Computed values

ScZr<sub>3</sub>Cu<sub>4</sub> (P4/mmm, no. 123) by r²SCAN+SOC -> density of states within about 0.2 eV of the Fermi level 1.130 states/eV per atom
K<sub>3</sub>H<sub>2</sub>F (100) surface (Immm, no. 71), 9.7 Å thick film by r²SCAN+rVV10 -> electron affinity 0.46 eV
HFeO<sub>2</sub> (P1, no. 1), neutral V<sub>O</sub> defect (site 3 of 4), supercell of 32 atoms by HSE06 -> theoretical widest gap near the Fermi level 3.396 eV, theoretical gap between filled and empty levels 3.396 eV, net spin moment of the cell 0.000 μB, largest spin moment on one atom 4.125 μB
hexagonal WSi<sub>2</sub> (P6<sub>2</sub>22, no. 180), Pd<sub>Si</sub> defect, sublattice concentration 1/18 by r²SCAN+D3(BJ)-ATM -> substitution energy 0.47 eV
VAl<sub>12</sub> (001) surface (Im-3, no. 204), 3.8 Å thick film by r2SCAN -> density of states within about 0.2 eV of the Fermi level 0.386 states/eV per atom, largest spin moment on one atom 2.491 μB
HfTiSe<sub>2</sub>Te<sub>2</sub> (P-3m1, no. 164), neutral V<sub>Te</sub> defect, supercell of 54 atoms by r2SCAN -> density of states within about 0.4 eV of the Fermi level 0.502 states/eV per atom
Ba3SrAu2O (Immm) by PBEsol -> density of states within about 0.4 eV of the Fermi level 0.720 states/eV per atom
Ge<sub>2</sub>Sb<sub>4</sub>S<sub>3</sub>Te<sub>5</sub> (Cm, no. 8), neutral S<sub>Sb</sub> defect (next to 3 S and 3 Te), 42-atom simulation cell, with respect to the elemental phases by HSE06 (remark: doubtful: it includes the strain energy of another functional's geometry) -> defect formation energy 1.54 eV